Hf3S (Cmcm) by r2SCAN => colour CIELAB (L*) 79, colour CIELAB (a*) -2, colour CIELAB (b*) 4, colour CIELAB (C*) 5
ScMgIr2 (P4/mmm) by r2SCAN => colour CIELAB (L*) 79, colour CIELAB (a*) -2, colour CIELAB (b*) 5, colour CIELAB (C*) 5
Pt3Al2 (P-3m1) by r2SCAN => colour CIELAB (L*) 82, colour CIELAB (a*) -1, colour CIELAB (b*) 6, colour CIELAB (C*) 6
La2PdZn5 (Cmcm) by r2SCAN => colour CIELAB (L*) 82, colour CIELAB (a*) 1, colour CIELAB (b*) 7, colour CIELAB (C*) 7
Ca3AuZn2 (P4/mmm) by r2SCAN => colour CIELAB (L*) 75, colour CIELAB (a*) 16, colour CIELAB (b*) 3, colour CIELAB (C*) 16
Np2AsON (P3m1) by r2SCAN => colour CIELAB (L*) 69, colour CIELAB (a*) 3, colour CIELAB (b*) 6, colour CIELAB (C*) 7
Sr2Ag15Zn2 (R-3m) by r2SCAN => colour CIELAB (L*) 94, colour CIELAB (a*) 0.00, colour CIELAB (b*) 3, colour CIELAB (C*) 3
HfZr3Ag2 (P4mm) by r2SCAN => colour CIELAB (L*) 79, colour CIELAB (a*) 2, colour CIELAB (b*) -4, colour CIELAB (C*) 4
YbMn2Si2 (I4/mmm) by r2SCAN => colour CIELAB (L*) 78, colour CIELAB (a*) -6, colour CIELAB (b*) 8, colour CIELAB (C*) 10
Sr3LaPd4 (P4/mmm) by r2SCAN => colour CIELAB (L*) 79, colour CIELAB (a*) 0.00, colour CIELAB (b*) 9, colour CIELAB (C*) 9
Mg4GaSn3 (Pmm2) by r2SCAN => colour CIELAB (L*) 84, colour CIELAB (a*) -2, colour CIELAB (b*) -5, colour CIELAB (C*) 6
Pd4Cu4Ag (P-1) by r2SCAN => colour CIELAB (L*) 82, colour CIELAB (a*) 1, colour CIELAB (b*) 5, colour CIELAB (C*) 5
WPt12Cu3 (P4/mmm) by r2SCAN => colour CIELAB (L*) 85, colour CIELAB (a*) 1, colour CIELAB (b*) 3, colour CIELAB (C*) 3
La2NiIn10 (I4/mmm) by r2SCAN => colour CIELAB (L*) 82, colour CIELAB (a*) 3, colour CIELAB (b*) -3, colour CIELAB (C*) 5
Ca2Cu3In (Fmmm) by r2SCAN => colour CIELAB (L*) 84, colour CIELAB (a*) -1, colour CIELAB (b*) 5, colour CIELAB (C*) 5
ScAgSn (F-43m) by r2SCAN => colour CIELAB (L*) 76, colour CIELAB (a*) 0.00, colour CIELAB (b*) 0.00, colour CIELAB (C*) 0.00
Ba8Au3In2 (Cmmm) by r2SCAN => colour CIELAB (L*) 67, colour CIELAB (a*) 0.00, colour CIELAB (b*) 3, colour CIELAB (C*) 3
TiCuGa (Cmcm) by r2SCAN => colour CIELAB (L*) 79, colour CIELAB (a*) 0.00, colour CIELAB (b*) 1, colour CIELAB (C*) 1
MgPd3 (I4/mmm) by r2SCAN => colour CIELAB (L*) 81, colour CIELAB (a*) -1, colour CIELAB (b*) 1, colour CIELAB (C*) 1
Zr8Ge2C3N3 (P-3m1) by r2SCAN => colour CIELAB (L*) 81, colour CIELAB (a*) -3, colour CIELAB (b*) 8, colour CIELAB (C*) 9
Sc3Rh (Immm) by r2SCAN => colour CIELAB (L*) 75, colour CIELAB (a*) 1, colour CIELAB (b*) 7, colour CIELAB (C*) 7
YbB2 (P6/mmm) by r2SCAN => colour CIELAB (L*) 71, colour CIELAB (a*) 1, colour CIELAB (b*) 1, colour CIELAB (C*) 1
La2IrPd3In2 (P3m1) by r2SCAN => colour CIELAB (L*) 75, colour CIELAB (a*) 4, colour CIELAB (b*) 0.00, colour CIELAB (C*) 4
Ca3Ni7B2 (R-3m) by r2SCAN => colour CIELAB (L*) 79, colour CIELAB (a*) 0.00, colour CIELAB (b*) 7, colour CIELAB (C*) 7
BaMgAg (Pnma) by r2SCAN => colour CIELAB (L*) 83, colour CIELAB (a*) -1, colour CIELAB (b*) 8, colour CIELAB (C*) 8
Pd2Pt5Al (I4/mmm) by r2SCAN => colour CIELAB (L*) 88, colour CIELAB (a*) 0.00, colour CIELAB (b*) 4, colour CIELAB (C*) 4
ZrPtIn5 (P4/mmm) by r2SCAN => colour CIELAB (L*) 80, colour CIELAB (a*) -2, colour CIELAB (b*) 0.00, colour CIELAB (C*) 2
Ta3SnB2 (P63/mmc) by r2SCAN => colour CIELAB (L*) 76, colour CIELAB (a*) 0.00, colour CIELAB (b*) 3, colour CIELAB (C*) 3
NiRh2Ir (I4/mmm) by r2SCAN => colour CIELAB (L*) 91, colour CIELAB (a*) -1, colour CIELAB (b*) 2, colour CIELAB (C*) 2
Y2ScZnN (P4/mmm) by r2SCAN => colour CIELAB (L*) 74, colour CIELAB (a*) -3, colour CIELAB (b*) 0.00, colour CIELAB (C*) 3
Zr6In2ON (I4/mmm) by r2SCAN => colour CIELAB (L*) 78, colour CIELAB (a*) -2, colour CIELAB (b*) -4, colour CIELAB (C*) 5
LaY2AcSe4 (P2/m) by r2SCAN+rVV10 => colour CIELAB (L*) 74, colour CIELAB (a*) 2, colour CIELAB (b*) 50, colour CIELAB (C*) 50